Ba<sub>2</sub>Au<sub>4</sub>Zn<sub>3</sub>Ga [P-4m2], neutral hydrogen at an interstitial site, 30-atom supercell, referenced to the pure elements
functional: DFT-PBEsol
defect formation enthalpy ΔH<sub>f</sub>: 0.06 eV

Ta<sub>2</sub>Mo [P4/mmm]
functional: r2SCAN+D3(BJ)-ATM
volume per atom: 17.0 A^3/atom